| crystal | system | method | remark | nuclear quadrupole coupling constant C_Q of ⁶⁷Zn [MHz] |
|---|---|---|---|---|
| amorphous In-Zn oxide (In:Zn = 1:3) | Zn atom (bonded to 4 O; 3.77 Å from the defect) at an O vacancy (charge 0; the missing O was bonded to 2 In and 1 Zn; nearest metals Zn at 1.6 Å, In at 1.9 Å, In at 2.3 Å, Zn at 2.7 Å and Zn at 3.1 Å) | LAK on r2SCAN geometries | such values missed their lab check; a learned potential made the glass; it may ionize in a larger cell | 10.1 |
| In-Ga-Zn oxide (amorphous, 4:2:3 metal atomic ratio) | Zn atom (bonded to 4 O; 3.11 Å from the defect) at an O vacancy holding one H (charge -1; as H on metal; the missing O was bonded to 3 In; nearest metals In at 1.7 Å, In at 2.1 Å, In at 2.3 Å, Ga at 3.0 Å and Zn at 3.1 Å) | LAK on r2SCAN geometries | such values missed their lab check; a learned potential made the glass; it may ionize in a larger cell; metals trap two of the electrons, and in HSE06 such forms are almost never as stable as charge +1 | 25.6 |
| In-Ga-Zn oxide (amorphous, 1:1:2 metal atomic ratio) | Zn atom (bonded to 4 O; 3.35 Å from the defect) at interstitial H (charge +1; as a hydroxyl; nearest metals Zn at 2.5 Å, Zn at 2.6 Å, In at 2.8 Å, Zn at 2.8 Å and Zn at 2.9 Å) | HSE06 on r2SCAN geometries | such values missed their lab check; a learned potential made the glass | 26.4 |
| In-Ga-Zn oxide (amorphous, 1:3:6 metal atomic ratio) | Zn atom (bonded to 4 O and 1 H; to 5 O without the defect; 2.20 Å from the defect) at an O vacancy holding one H (charge -1; as H on metal; the missing O was bonded to 2 Ga and 2 Zn; nearest metals Ga at 1.8 Å, Ga at 2.2 Å, Zn at 2.4 Å, Zn at 2.6 Å and Zn at 2.9 Å) | HSE06 on r2SCAN geometries | such values missed their lab check; a learned potential made the glass; metals trap two of the electrons, and in HSE06 such forms are almost never as stable as charge +1 | -21.8 |